Computed values

HSE06 run on HgGeSb2 [I-42d] finished: formation energy = 0.04 eV/atom
PET-OMat-S (machine-learned potential) run on PtZnCo7 [Imm2] finished: formation energy = -0.02 eV/atom
HSE06 run on Hf6GaP2 [P-62m] (remark: doubtful: it includes the strain energy of another functional's geometry) finished: formation energy = -0.83 eV/atom
r²SCAN+D3(BJ)-ATM run on Au6In3Sb2 [P2_1/c] finished: formation energy = -0.08 eV/atom